First-principles data

## L12 PdCu3 (space group Pm-3m), (110) surface, ending in half a plane of Cu over PdCu
r2SCAN results
scalar surface stress ½ Tr f (positive if tensile): 1.6 N/m

## La3AgZn2 (space group P4/mmm), (100) surface, ending in 3 La over AgZn2 and, on the other side, ending in AgZn2 over 3 La
r2SCAN results
surface energy averaged over both terminations: 1.09 J/m2
half the trace of the mean surface stress tensor (tensile positive): 0.5 N/m